DFT results

Nb5Bi (#65) by Eliashberg theory (on r2SCAN's linear response, with PBEsol's spin-orbit correction) → electronic heat capacity coefficient calculated with r2SCAN, after any correction for spin-orbit interaction 14.21 mJ/(mol K²), anisotropic Migdal–Eliashberg critical temperature T_c (r²SCAN, SOC-corrected where applicable) 1.4 K, λ_e-ph 0.51, isotropic Eliashberg T_c 1.4 K, r2SCAN pairing gap variation over the Fermi surface, with spin-orbit correction if any 48 %, intrinsic London penetration depth from r²SCAN, with any correction for spin-orbit coupling 69 nm
Li3ZnAl2 (#141), spin-orbit: if heavy by r2SCAN with the coupling to phonons → electronic heat capacity coefficient calculated with r2SCAN, after any correction for spin-orbit interaction 3.34 mJ/(mol K²)
CaLaPt8B2 (#191) by Eliashberg theory (on r2SCAN's linear response, with PBEsol's spin-orbit correction) → electronic heat capacity coefficient calculated with r2SCAN, after any correction for spin-orbit interaction 12.55 mJ/(mol K²), anisotropic Migdal–Eliashberg critical temperature T_c (r²SCAN, SOC-corrected where applicable) 0.2 K, r2SCAN e-ph coupling parameter λ (incl. SOC correction, if any) 0.35, superconducting critical temperature T_c (isotropic Migdal–Eliashberg, r2SCAN, with any spin–orbit coupling correction) 0.0 K, λ⟨ω²⟩ 151.3 meV², logarithmic moment ω_log of the Eliashberg spectral function at the r2SCAN level, after any spin-orbit correction 10.7 meV
NbGeSb (#129) by Eliashberg theory (on r2SCAN's linear response, with PBEsol's spin-orbit correction) → electronic heat capacity coefficient calculated with r2SCAN, after any correction for spin-orbit interaction 1.58 mJ/(mol K²), anisotropic Migdal–Eliashberg critical temperature T_c (r²SCAN, SOC-corrected where applicable) 0.0 K, λ_e-ph 0.13, isotropic Eliashberg T_c 0.0 K, r2SCAN λ⟨ω²⟩ with spin-orbit correction where applied 62 meV², logarithmic moment ω_log of the Eliashberg spectral function at the r2SCAN level, after any spin-orbit correction 18.7 meV
ZrNb5C6 (#12) by r2SCAN with the coupling to phonons → electronic heat capacity coefficient calculated with r2SCAN, after any correction for spin-orbit interaction 16.96 mJ/(mol K²)
Y2ZrN3 (#71) by r2SCAN with the coupling to phonons → electronic heat capacity coefficient calculated with r2SCAN, after any correction for spin-orbit interaction 3.76 mJ/(mol K²)
Zr2Ta2C3 (#12) by Eliashberg theory (on r2SCAN's linear response, with PBEsol's spin-orbit correction) → electronic heat capacity coefficient calculated with r2SCAN, after any correction for spin-orbit interaction 6.48 mJ/(mol K²), anisotropic Migdal–Eliashberg critical temperature T_c (r²SCAN, SOC-corrected where applicable) 0.0 K, λ_e-ph 0.34, isotropic Eliashberg T_c 0.0 K, r2SCAN λ⟨ω²⟩ with spin-orbit correction where applied 708 meV², logarithmic moment ω_log of the Eliashberg spectral function at the r2SCAN level, after any spin-orbit correction 30.5 meV
Ni3In2S2 (R-3m) by r2SCAN with the coupling to phonons → electronic heat capacity coefficient calculated with r2SCAN, after any correction for spin-orbit interaction 8.16 mJ/(mol K²)
Sc4TiN5 (#139) by r2SCAN with the coupling to phonons → electronic heat capacity coefficient calculated with r2SCAN, after any correction for spin-orbit interaction 5.10 mJ/(mol K²)
BaIn2 (#74), spin-orbit: if heavy by r2SCAN with the coupling to phonons → electronic heat capacity coefficient calculated with r2SCAN, after any correction for spin-orbit interaction 1.64 mJ/(mol K²)
Ti8C5 (R-3m) by r2SCAN with the coupling to phonons → electronic heat capacity coefficient calculated with r2SCAN, after any correction for spin-orbit interaction 10.99 mJ/(mol K²)
211 MAX phase Zr2AlC by r2SCAN with the coupling to phonons → electronic heat capacity coefficient calculated with r2SCAN, after any correction for spin-orbit interaction 3.78 mJ/(mol K²)